First-principles data

## a-SiO2 (4.1 OH/nm²), reaction Ir(MeCp)(chd) → Ir(MeCp)* + chd (Ir(MeCp)(chd) = (1,3-cyclohexadiene)(methylcyclopentadienyl)iridium), in-plane cell area 1.45 nm²
rev-vdW-DF2//r2SCAN+rVV10 results
remark: r2SCAN+rVV10 missed its lab check on barriers; one patch of a glass that a learned potential made; the products lie above the transition state; the slab has a lower form
activation barrier from the adsorbed state: 2.03 eV
energy of the transition state with respect to the separated reactants: 1.02 eV

## bare TiN(100), reaction C12H28NSi* + H2 → SiMe2(nOct)(NMe2) + H* at a full inhibitor layer of (dimethylamino)dimethyl(octyl)silane (bound by SiMe2(nOct)(NMe2) → SiC12H28N* + ½ H2; 1.1 per nm²), 1.78 nm² cell
r2SCAN+rVV10 results
remark: this method missed its lab check on layers' densities and losses; crowded by its periodic images; the reference surface relaxed to a lower form
activation barrier from the adsorbed state: 0.67 eV
energy of the transition state with respect to the separated reactants: 0.57 eV

## clean (100)-oriented TiC surface, tricarbonyl(trimethylenemethane)ruthenium adsorbed on a full inhibitor layer of butanethiol (bound by BuSH → C4H9S* + H*; 2.5 per nm²), less one molecule per cell,, in-plane cell area 1.21 nm²
transition-state theory on optB88-vdW//r2SCAN+rVV10 results
remark: not checked against measurements; with estimated vibrations
activation energy of non-dissociative desorption at 250 °C (Arrhenius): 1.45 eV
base-10 logarithm of the rate constant for desorption of the intact molecule in s⁻¹ at 150 °C: 2.7
base-10 logarithm of the rate constant for desorption of the intact molecule in s⁻¹ at 250 °C: 6.0
base-10 logarithm of the rate constant for desorption of the intact molecule in s⁻¹ at 350 °C: 8.2

## wurtzite CoO(0001) with 5.7 bridging OH per nm² (a model of cobalt's native oxide), carrying the product of O-H* + Mo(NtBu)2(NMe2)2 → O-Mo(NtBu)2(NMe2)* + HNMe2, reaction Mo(NtBu)2(NMe2)* + H2 → MoH(NtBu)2* + HNMe2, 1.40 nm² surface unit cell, gas-phase pressure of 10 Pa
transition-state theory on rev-vdW-DF2//r2SCAN+rVV10 results
remark: not checked against measurements; the reference surface relaxed to a lower form; this method nearly closes the oxide's gap; with estimated vibrations
log₁₀ of the net reaction rate per surface site (s⁻¹) at 150 °C, side reactions ignored: -12.2
log₁₀ of the net reaction rate per surface site (s⁻¹) at 250 °C, side reactions ignored: -9.3
log₁₀ of the net reaction rate per surface site (s⁻¹) at 350 °C, side reactions ignored: -7.4
log₁₀ of the net reaction rate per surface site (s⁻¹) at 450 °C, side reactions ignored: -6.0